DFT results

- magnesium germanium nitride (MgGeN₂) [#174]: r²SCAN mean atomic volume 14.1 Å3/atom
- Lu₁₆Zr₁₅O₅₁(PO₄)N [#6]: r²SCAN formation energy per atom -3.60 eV atom⁻¹
- ScZr₃N₅ [#8]: a learned potential, on a structure that the potential relaxed and DFT didn't equilibrium volume V0 from ML force field relaxation only (no DFT relaxation) 12.98 Å3/atom, MLIP formation energy (MLIP-relaxed structure, no DFT relaxation) -1.766 eV atom⁻¹, MLIP energy above competing phases (MLIP-relaxed structure, no DFT relaxation) 29 meV/atom
- VW(041) surface [#65]: r²SCAN WF 3.93 eV
- TaIr7 [P-3m1], no spin: r²SCAN density ρ 21.81 g/cm^3, atomisation energy per atom 7.57 eV atom⁻¹, DOS at the Fermi level 0.711 per eV per atom
- dicalcium germanate (Ca₂GeO₄) [#62]: HSE theoretical Eg^dir 5.54 eV
- Ac₂GaAlO₆(101) surface [#123]: r²SCAN surface energy σ 1.57 J/m^2
- Mg₂Ta₅C₆ [#166]: r²SCAN formation energy per atom -0.48 eV atom⁻¹
- LaAsS [Pnma]: r2SCAN+rVV10 theoretical energy gap 0.00 eV
- NaTaWS₄ [#59]: r²SCAN formation energy per atom -1.23 eV atom⁻¹
- In₂SiO₅ [#15]: HSE theoretical Eg^dir 3.49 eV, theoretical electronic band gap Eg with SOC included 3.46 eV
- Ga4GeAs3 [P-43m]: r²SCAN formation energy per atom -0.27 eV atom⁻¹
- Sm₄Cd₂PdPtO₁₂ [#146]: r²SCAN (remark: 4f moments left out) net spin moment 0.00 Bohr magnetons per atom
- LiBaGaAl₂N₄ [#84]: TASK theoretical direct–fundamental bandgap difference (TASK) 0.05 eV
- SnF3 [C2/c]: r²SCAN hole self-trapping energy 1.51 eV, hole polaron level depth (ε_pol − E_VBM) 3.07 eV
- BiNb2O6 [R3]: r²SCAN net spin moment 0.00 Bohr magnetons per atom